KBePO4 [Pna21, #33], interstitial K, growth conditions most conducive to defect formation
functional: r2SCAN with HSE06 band edges
remark: further charges may be stable
defect formation energy E^f for a mid-gap Fermi level: 1.15 eV

W2MoS6 [P3m1, #156]
functional: HSE06 + SOC
n_i at 600 K: 1.4e+14 per cm³

Mg2CdTe3 [Cc]
functional: r2SCAN+rVV10
u_rms(Mg) along a at 298 K: 0.143 Å
rms vibrational amplitude of Mg in the b direction at 298 K: 0.142 Å
rms vibrational amplitude of magnesium in the c direction at 298 K: 0.143 Å
u_rms(Cd) along a at 298 K: 0.152 Å
rms vibrational amplitude of Cd in the b direction at 298 K: 0.152 Å
rms vibrational amplitude of cadmium in the c direction at 298 K: 0.152 Å

InBi4 [C2/m]
functional: r2SCAN+rVV10
Pugh's ratio B/G: 5.22